## Ga6GeIO13F3 [Cm]
optB86b-vdW results
net magnetic moment μ: 0.0 Bohr magnetons per atom

## Cu₁₈O₁₇(O₂) [P1]
r2SCAN+U+rVV10 results
net magnetic moment μ: 0.0 Bohr magnetons per atom

## Zr₂Ti₁₉Al₃₉ [Pmm2]
r2SCAN results
net magnetic moment μ: 0.0 Bohr magnetons per atom

## ThHf2N4 [Pnma]
r2SCAN results
net magnetic moment μ: 0.0 Bohr magnetons per atom